Calculated properties

Q: What does r²SCAN give for Sc₂Fe₂Al intermetallic (space group No. 71)?
A: The shear elastic modulus is 39.3 GPa, the modulus of elasticity in tension is 102 GPa, the Poisson's ratio ν is 0.30, the ρ is 4.48 g/cc, the hydrostatic bulk modulus is 82.8 GPa and the A^U is 1.3.

Task: estimate the r²SCAN+rVV10 result for Tl₂Na₂P₂S₆ (space group No. 12).
Answer: shear elastic modulus 9.3 GPa, modulus of elasticity in tension 25.0 GPa, Poisson's ratio ν 0.34, ρ 3.90 g/cc, hydrostatic bulk modulus 24.3 GPa and A^U 2.4

Q: What does r²SCAN give for sodium lanthanum sulfate (space group No. 2)?
A: The shear elastic modulus is 31.3 GPa, the modulus of elasticity in tension is 81.4 GPa, the Poisson's ratio ν is 0.30, the ρ is 3.90 g/cc, the hydrostatic bulk modulus is 65.4 GPa and the A^U is 0.81.

Q: What does r²SCAN give for Mo6GaAl (space group Pm-3)?
A: The shear elastic modulus is 129 GPa, the modulus of elasticity in tension is 327 GPa, the Poisson's ratio ν is 0.27, the ρ is 9.25 g/cc, the hydrostatic bulk modulus is 240 GPa and the A^U is 0.16.

Task: estimate the r²SCAN result for RbMo₃Se₃ (rubidium molybdenum selenide) (space group No. 176).
Answer: shear elastic modulus 19.0 GPa, modulus of elasticity in tension 47.9 GPa, Poisson's ratio ν 0.26, ρ 5.87 g/cc, hydrostatic bulk modulus 25.1 GPa and A^U 5.0

Q: What does r²SCAN+U give for FeAgLaCaO₆ (space group No. 7)?
A: The shear elastic modulus is 44.9 GPa, the modulus of elasticity in tension is 117 GPa, the Poisson's ratio ν is 0.31, the ρ is 5.69 g/cc, the hydrostatic bulk modulus is 87.8 GPa and the A^U is 1.4.

Q: What does r²SCAN give for BaAg3Au2 (space group P6/mmm)?
A: The shear elastic modulus is 19.6 GPa, the modulus of elasticity in tension is 54.1 GPa, the Poisson's ratio ν is 0.38, the ρ is 10.5 g/cc, the hydrostatic bulk modulus is 72.5 GPa and the A^U is 0.08.

Q: What does r²SCAN give for Ti₅Co₆Ga intermetallic (space group No. 71)?
A: The shear elastic modulus is 96.4 GPa, the modulus of elasticity in tension is 242 GPa, the Poisson's ratio ν is 0.26, the ρ is 7.04 g/cc, the hydrostatic bulk modulus is 167 GPa and the A^U is 0.05.